Calculated properties

| Formula | Space group | System | Functional | Remark | Substitutional energy [eV] |
|---|---|---|---|---|---|
| La2CuZn4Ga3 | C222 | Ag substituting for Zn (site 3 of 3), 1 in 12 | r²SCAN+D3(BJ)-ATM | - | 0.4 |
| tetragonal CuPdHf | P4/nmm | substitutional nickel impurity at the palladium site, 1/8 substitution | r²SCAN | - | 0.7 |
| tetragonal InCa$_{5}$ | P4/mmm | substitutional magnesium impurity at the indium site, 1/4 substitution | LDA | - | 0.9 |
| monoclinic BiSc$_{4}$AsSe$_{2}$ | P2/m | substitutional sulfur impurity at the selenium site (site 2 of 2), 1/8 substitution | GGA-PBEsol | - | -0.7 |
| hexagonal Ni$_{3}$Mn$_{2}$Si | P6$_{3}$/mmc | substitutional indium impurity at the silicon site, 1/6 substitution | MACE-MPA-0 (machine-learned potential) | - | 2.4 |
| monoclinic AcNa$_{2}$SbTe$_{4}$ | P2/m | substitutional bismuth impurity at the tellurium site (next to 2 Ac, 3 Na and 1 Sb), 1/16 substitution | GGA-PBEsol | - | 2.1 |
| monoclinic Ti$_{2}$HfMg$_{3}$N$_{6}$ | C2/m | substitutional silicon impurity at the nitrogen site (site 2 of 2), 1/18 substitution | r²SCAN | doubtful | 7.6 |
| fluorite-type In$_{2}$Au | - | substitutional mercury impurity at the indium site, 1/16 substitution | GGA-PBEsol | - | 0.3 |
| monoclinic ordered Mg$_{0.2}$Hg$_{0.8}$Te | Cm | substitutional indium impurity at the mercury site (site 3 of 4), 1/12 substitution | PET-OMat-S (machine-learned potential) | - | -0.4 |
| monoclinic Al$_{4}$B$_{2}$As$_{3}$Sb$_{3}$ | Cm | substitutional tin impurity at the antimony site (site 2 of 3), 1/9 substitution | PET-MAD-S 1.6 (machine-learned potential) | - | 1.0 |
| AlAsO4 | Cmmm | Cl substituting for O (next to 2 Al and 1 As), 1 in 32 | SevenNet-0 (machine-learned potential) | - | 4.3 |
| monoclinic Ti$_{2}$LaKO$_{6}$ | C2/m | substitutional sulfur impurity at the oxygen site (4-fold site), 1/18 substitution | TM | doubtful: it includes the strain energy of another functional's geometry | 2.5 |
| TiV3 | Fm-3m | Hf substituting for Ti, 1 in 8 | r²SCAN+SOC | - | 0.4 |
| phi-AgIn2 | I4/mcm | Sc substituting for Ag, 1 in 8 | GGA-PBEsol | - | -0.4 |
| tetragonal Mo$_{5}$WTa | I4mm | substitutional titanium impurity at the molybdenum site (site 1 of 5), 1/25 substitution | GGA-PBEsol | - | 0.0 |
| Sr2GeO4 | P21/c | S substituting for O (site 1 of 4), 1 in 16 | LDA | doubtful: it includes the strain energy of another functional's geometry | 3.2 |
| zinc silicate-V | Imma | substitutional gallium impurity at the zinc site (site 2 of 3), 1/8 substitution | rev-vdW-DF2 | doubtful: it includes the strain energy of another functional's geometry | 1.2 |
| Pb6SSeTe4 | P1, #1 | Al replacing Pb (Al_Pb) (next to 2 S and 4 Te), 1 in 18 | LDA | doubtful: it includes the strain energy of another functional's geometry | 0.0 |
| Cs2PdSeTe | Cm | Br substituting for Te, 1 in 7 | r²SCAN+D3(BJ) | doubtful: it includes the strain energy of another functional's geometry | -0.4 |
| In8As5Sb3 | Pm | Cd substituting for In (site 8 of 8), 1 in 16 | HSE06 | - | 0.8 |
| A15 AuTi$_{3}$ | - | substitutional tungsten impurity at the gold site, 1/8 substitution | PBEsol+SOC | - | 2.0 |
| monoclinic Al$_{5}$Ni$_{2}$Nb | C2/m | substitutional cobalt impurity at the nickel site, 1/8 substitution | r²SCAN | - | 0.3 |
| GdOCl | P4/nmm | Br substituting for Cl, 1 in 8 | HSE06 | - | 0.6 |
| monoclinic Ni$_{2}$ZrSi$_{3}$ | C2/m | substitutional antimony impurity at the silicon site (5-fold site), 1/24 substitution | LDA | doubtful: it includes the strain energy of another functional's geometry | 1.5 |
| tetragonal Al$_{3}$AgAs$_{2}$Te$_{2}$ | P$\bar{4}$m2 | substitutional selenium impurity at the tellurium site, 1/8 substitution | GGA-PBEsol | - | -0.6 |
| HfCuZn | P31m | In substituting for Zn, 1 in 9 | HSE06 | doubtful: it includes the strain energy of another functional's geometry | -0.1 |
| monoclinic arsenic telluride | - | substitutional cadmium impurity at the arsenic site (6-fold site), 1/12 substitution | HSE06+D3(BJ) | doubtful: it includes the strain energy of another functional's geometry | -0.2 |
| cubic ZrSc$_{6}$S$_{8}$ | Fm$\bar{3}$m | substitutional chlorine impurity at the sulfur site (6-fold site), 1/32 substitution | PET-OMat-S (machine-learned potential) | - | 1.2 |
| triclinic Nb$_{2}$TaV$_{3}$C$_{6}$ | P$\bar{1}$ | substitutional zirconium impurity at the niobium site, 1/4 substitution | HSE06 | doubtful: it includes the strain energy of another functional's geometry | -0.4 |
| rhombohedral AlAg | R$\bar{3}$m | substitutional tin impurity at the aluminum site (next to 3 Ag and 9 Al), 1/16 substitution | HSE06 | - | 0.7 |
| CrB-type scandium monosilicide | - | substitutional beryllium impurity at the silicon site, 1/14 substitution | PET-OMat-S (machine-learned potential) | - | 1.2 |
| Pt5SnP | P4/mmm | Pd substituting for Pt (11-fold site), 1 in 20 | HSE06 | - | -0.3 |